Calculated properties

Hf$_2$Sc$_7$ (P-31m) | WC | density of states within about 0.4 eV of the Fermi energy 1.628 states/eV per atom
InPt$_{12}$Sn$_3$ (P4/mmm), Al at the Pt position (Al$_{\mathrm{Pt}}$) (site 1 of 5), 1 of 24 replaced | r2SCAN meta-GGA | density of states within about 0.4 eV of the Fermi energy 0.267 states/eV per atom
Cu3SbTe2Se2 (C2) | r2SCAN meta-GGA | density of states within about 0.4 eV of the Fermi energy 0.361 states/eV per atom
Ir4InSe8 (I-4m2) | HSE06 hybrid DFT | density of states within about 0.4 eV of the Fermi energy 0.485 states/eV per atom
Al$_4$NiSc (P2$_1$/m), Ga at the Al position (Ga$_{\mathrm{Al}}$) (4-fold site), 1 of 16 replaced | DFT (PBEsol) | density of states within about 0.4 eV of the Fermi energy 0.329 states/eV per atom
Au$_5$Pd$_6$Zn (Immm) | DFT (PBEsol) | density of states within about 0.4 eV of the Fermi energy 0.758 states/eV per atom | Voigt–Reuss–Hill shear modulus 26.00 GPa | Hill-averaged Young's modulus 74.33 GPa | ν$_H$ 0.430
MoNb$_2$Se$_8$W (P1), neutral vacant Se site (Va$_{\mathrm{Se}}$) (site 5 of 8), 24-atom supercell | rVV10 | density of states within about 0.4 eV of the Fermi energy 0.449 states/eV per atom
Fe$_4$Ni$_5$Pd$_5$Pt$_2$ (Cm), Li at the Ni position (Li$_{\mathrm{Ni}}$) (site 3 of 3), with 10% lithium | r2SCAN meta-GGA | density of states within about 0.4 eV of the Fermi energy 0.621 states/eV per atom | degree of spin polarisation around E$_F$ -58.71 % | net spin magnetic moment per cell 38.4 μ_B | maximum site-projected spin moment 3.381 μ_B
S$_6$SeSn$_4$Te (P3m1), neutral Se-on-Sn antisite (Se$_{\mathrm{Sn}}$) (site 4 of 4), 36-atom supercell | HSE06+D3(BJ) | density of states within about 0.4 eV of the Fermi energy 0.120 states/eV per atom
omega-B$_2$W, Bi at the W position (Bi$_{\mathrm{W}}$), 1 of 16 replaced | HSE12s | density of states within about 0.4 eV of the Fermi energy 0.231 states/eV per atom
Pd$_5$SiY (P4/mmm), Ni at the Pd position (Ni$_{\mathrm{Pd}}$) (12-fold site), 1 of 20 replaced | r2SCAN+rVV10 | density of states within about 0.4 eV of the Fermi energy 0.175 states/eV per atom
ordered Hf$_{0.8}$Ti$_{0.2}$C (I4/m), Ta at the Ti position (Ta$_{\mathrm{Ti}}$), 1 of 4 replaced | r2SCAN+SOC | density of states within about 0.4 eV of the Fermi energy 0.130 states/eV per atom
S$_7$Sc$_5$ (C2/m) | MGGAC | density of states within about 0.4 eV of the Fermi energy 0.234 states/eV per atom
AgGeSi$_2$Sr$_2$ (Fmmm) | r2SCAN meta-GGA | density of states within about 0.4 eV of the Fermi energy 0.189 states/eV per atom
La$_5$Pt$_2$Sn (Fmmm), neutral vacant La site (Va$_{\mathrm{La}}$) (site 1 of 3), 32-atom supercell | HSE06 hybrid DFT | density of states within about 0.4 eV of the Fermi energy 0.791 states/eV per atom
2H-TaS2 (P63/mmc), Bi substituting for Ta, 12.5% Bi | HSE06+D3(BJ) (remark: doubtful: the cells may differ in a second way, such as a distortion that only some of them made, so their differences needn't come from the stated change) | density of states within about 0.4 eV of the Fermi energy 0.333 states/eV per atom